{"formula": "Cu3GeSe4", "sg": "I-42m", "xc": "r2SCAN+rVV10", "ρ [g cm⁻³]": 5.79, "energy above the lowest-energy combination of other phases [meV per atom]": -14, "atomization energy per atom [eV/atom]": 3.71, "density of states at the Fermi level [per eV per atom]": 0.50}
{"formula": "Sc2MgHf", "sg": "P4/mmm", "xc": "r2SCAN+rVV10", "ρ [g cm⁻³]": 5.24, "energy above the lowest-energy combination of other phases [meV per atom]": 9, "atomization energy per atom [eV/atom]": 4.25, "density of states at the Fermi level [per eV per atom]": 0.87}